According to r2SCAN+rVV10, a surface Rh atom (bonded to 9 Rh, and to S of the adsorbate; 0.1 Å above the adsorbate-free surface's top heavy atom; one of 2 alike) beside intact adsorbed SF4 on bare Rh(111) surface (at a coverage of 1.01/nm²) has a d_min(Rh–Rh) of 2.67 Å, a maximum bond distance r_max(Rh–Rh) of 2.74 Å and a length of the Rh-S bond to the adsorbed species of 2.32 Å.